Computed values

Calculations on one He atom in amorphous phase of MgSiO3 (at one cell's lowest site, centred 2.64 Å from the nearest atom of the undisturbed glass, closest contact He to O 2.67 Å, at rest) with r²SCAN+rVV10 (remark: a learned potential made the glass) yield a rigid-host harmonic ω_max of the guest of 270 cm^-1, a harmonic vibrational frequency of the guest's 2nd highest mode with the glass atoms frozen of 170 cm^-1 and a 3rd largest harmonic wavenumber of the guest species with the host immobilized of 170 cm^-1. Calculations on an O vacancy holding two H (charge +2) in a-InGaZnO4 (low density, 5.24 g/cc) with r²SCAN (remark: not checked against measurements; a learned potential made the glass; with the core hole its sign may differ; some sites include a lasting rearrangement of the glass) yield a site-to-site 1σ variation in the initial-state O 1s CLS for 8 sites, each an average over O within 4 Å of the defect other than hydroxyl O, relative to the same atoms without the defect of 0.10 eV.